Calculated properties

1. MnPd₈ (I4/mmm, #139): PBEsol theoretical band gap 0.00 eV